Formula & Symmetry & Case & experiment & Method & Remark & Result \\
\hline
Bi$_{2}$Ca$_{5}$Sb$_{2}$ & No. 64 & - & - & r2SCAN+rVV10 & - & energy of formation -1.09 eV per atom \\
ordered Hg$_{0.5}$Zn$_{0.5}$Se$_{0.5}$S$_{0.5}$ & No. 160 & - & - & perturbation theory (r2SCAN) & - & electronic permittivity, as AMSET was given it 8.0 \\
BiLi$_{2}$Ni$_{3}$O$_{8}$ & No. 148 & - & - & r2SCAN+U & - & free path beyond which half of the heat is carried at 300 K by the Boltzmann equation in r2SCAN+U 49.9 nm; share of the heat-carrying phonons' scattering that is by four-phonon collisions at 300 K by the Boltzmann equation in r2SCAN+U 7.8 % \\
Ba$_{5}$Bi$_{3}$O$_{11}$ & No. 38 & - & - & r2SCAN+rVV10 & - & volume 18.2 Å³ per atom \\
scheelite-type CrO$_{4}$Y & - & - & - & r2SCAN+U, with HSE06's ε∞ & - & highest vibration at Γ, with the longitudinal shift 918 cm⁻¹; largest principal refractive index 2.17 \\
Ba$_{2}$HfO$_{4}$ & No. 139 & - & - & r2SCAN0, of the electrons alone, at long wavelengths & - & birefringence 0.020; refractive index 1.926 \\
Au$_{2}$Ba$_{5}$Pt$_{2}$ & No. 64 & - & - & r²SCAN & - & energy of formation -0.78 eV per atom \\
Mo$_{2}$O$_{3}$ & No. 167 & - & - & HSE & - & calculated band gap 0.39 eV \\
CaO$_{4}$Y$_{2}$ & No. 64 & - & - & HSE06 with spin-orbit coupling where it matters, averaged at 300 K, over all directions & - & mean hole mass in HSE06 2.02 mₑ \\
Na2CuFeO4 & P2/m & temperature: 300 & - & Boltzmann equation in PET-OMat, on a structure that the potential relaxed and DFT didn't & - & mean width of the phonons, as a share of their frequency, at 300 K by the Boltzmann equation in a learned potential 1.94 %; share of the lattice thermal conductivity that is tunnelling between modes at 300 K by the Boltzmann equation in a learned potential 4.44 %; share of the heat-carrying phonons' scattering that is by four-phonon collisions at 300 K by the Boltzmann equation in a learned potential 7.1 %; free path beyond which half of the heat is carried at 300 K by the Boltzmann equation in a learned potential 14.0 nm \\
harmunite (CaFe$_{2}$O$_{4}$) & - & - & ordered moment = 4 μB (for Fe, 4.2 K) & r2SCAN+U & - & largest atomic moment 3.97 μB; magnetisation 0.00 T; lead of parallel spins over the best other order -96 meV per magnetic atom \\
stannite CuGaSe$_{4}$Zn$_{2}$ & No. 121 & - & - & Boltzmann equation in r2SCAN & - & share of the lattice thermal conductivity that is tunnelling between modes at 300 K by the Boltzmann equation in r2SCAN 2.00 %; ratio of the best direction's lattice thermal conductivity to the worst's at 300 K by the Boltzmann equation in r2SCAN 1.09; lattice thermal conductivity in its worst direction at 300 K by the Boltzmann equation in r2SCAN 9.21 W/(m K); mean width of the phonons, as a share of their frequency, at 300 K by the Boltzmann equation in r2SCAN 1.40 %; mean lattice thermal conductivity in r2SCAN at 300 K 9.47 W/(m K) \\
F$_{5}$Fe$_{4}$O$_{3}$ & No. 63 & - & - & r2SCAN+U & - & shear modulus 58 GPa; Young's modulus 155 GPa \\
Cd$_{6}$Nd & No. 139 & - & - & r²SCAN & 4f levels left out & calculated band gap 0.00 eV \\
CdO$_{6}$Ta$_{2}$ & No. 60 & temperature: 300, mass of: Cd, mass: 65.4 & - & Boltzmann equation in the hybrid HSE06, with Cd's mass set to 65.4 & - & mean lattice thermal conductivity at 300 K by the Boltzmann equation in HSE06, with one element's mass changed 3.85 W/(m K); lattice thermal conductivity in its best direction at 300 K by the Boltzmann equation in HSE06, with one element's mass changed 4.72 W/(m K); lattice thermal conductivity in its worst direction at 300 K by the Boltzmann equation in HSE06, with one element's mass changed 3.19 W/(m K); ratio of the best direction's lattice thermal conductivity to the worst's at 300 K by the Boltzmann equation in HSE06, with one element's mass changed 1.48; mean lattice thermal conductivity with one isotope of each element at 300 K by the Boltzmann equation in HSE06, with one element's mass changed 3.88 W/(m K); mean width of the phonons, as a share of their frequency, at 300 K by the Boltzmann equation in HSE06, with one element's mass changed 2.67 % \\
Mo$_{7}$Ta & No. 12 & spin-orbit: if heavy & - & the Boltzmann equation for a metal (r2SCAN, scaled by Ziman's formula, with PBEsol's spin-orbit correction) & - & phonon-limited resistivity at 77 K by Ziman's formula in r2SCAN, with any correction for spin-orbit coupling 0.59 μΩ cm \\
Pb3CdSe4 & R-3m & - & - & r²SCAN & - & electron-phonon coupling λ with 0.05 holes per atom in r2SCAN 0.597; logarithmic mean energy of the phonons that couple with 0.05 holes per atom in r2SCAN 9.5 meV; superconducting temperature by anisotropic theory with 0.05 holes per atom in r2SCAN 2.6 K; superconducting temperature with 0.05 holes per atom in r2SCAN 2.3 K \\
Zr3Zn2O & P4132 & - & - & r²SCAN & - & density 7.20 g/cm³; energy above competing phases 57 meV/atom; cohesive energy 4.94 eV/atom; states at Fermi level 0.69 per eV per atom \\
AlAsCdSe & No. 25 & - & - & r2SCAN+rVV10 & - & bulk modulus 63 GPa \\
AuPd$_{8}$Te$_{2}$ & No. 62 & - & - & r²SCAN & - & energy of formation -0.19 eV per atom \\
O$_{2}$TeY$_{2}$ & No. 139 & start: r²SCAN & - & G₀W₀@r2SCAN & - & least direct gap by G0W0 from r2SCAN 3.61 eV; excess of the least direct gap over the band gap by G0W0 from r2SCAN 1.34 eV \\
Cu2BeSiTe4 & I-4 & - & - & HSE & - & calculated band gap 1.35 eV \\
ordered Mg$_{0.5}$Cd$_{0.5}$O & No. 26 & - & - & G0W0 with spin-orbit coupling & - & calculated band gap 3.24 eV \\
ordered GaAs$_{0.75}$P$_{0.25}$ & No. 215 & - & - & r²SCAN & - & net moment 0.00 μB per atom \\
MgRhP & P21/c & gap: HSE06 & - & r2SCAN+rVV10, with independent particles & - & thickness for an optical density of 3 at 193 nm 60 nm; film's refractive index n at 193 nm 1.81; film's extinction coefficient k at 193 nm 1.79 \\
Mg$_{8}$Sc$_{3}$ & No. 166 & - & - & r2SCAN+rVV10 & - & ratio of the second-greatest to the greatest of the three principal plasma energies 0.96; share of sunlight that a flat surface absorbs 36 %; transmittance of daylight through a film 10 nm thick 26 %; plasmonic quality −ε1/ε2 at 633 nm 0.50; reflectance at 633 nm 64 %; contrast of the reflectance between polarisations at 633 nm 2 points \\
CoGe$_{2}$Th & No. 63 & - & - & r²SCAN & - & density 9.81 g/cm³; energy above competing phases -10 meV/atom; cohesive energy 5.23 eV/atom; states at Fermi level 0.53 per eV per atom \\
Ca2AlTaO6 & P21/c & - & - & HSE & - & calculated least direct gap 5.96 eV \\
C$_{2}$GeV$_{3}$ & No. 194 & (10$\bar{1}$1) face & - & r²SCAN & - & surface energy 1.79 J/m² \\
ilmenite-type MnO$_{3}$Sn & No. 148 & - & - & r2SCAN+U & - & free path beyond which half of the heat is carried at 300 K by the Boltzmann equation in r2SCAN+U 59.2 nm; share of the heat-carrying phonons' scattering that is by four-phonon collisions at 300 K by the Boltzmann equation in r2SCAN+U 7.0 % \\
Na6SrBr8 & Fm-3m & - & - & r²SCAN & - & energy of formation -1.91 eV per atom \\
La$_{5}$SnTe$_{4}$ & No. 87 & - & - & the Boltzmann equation for a metal (r2SCAN, scaled by Ziman's formula, with PBEsol's spin-orbit correction) & - & phonon-limited resistivity at 77 K by Ziman's formula in r2SCAN, with any correction for spin-orbit coupling 6.08 μΩ cm \\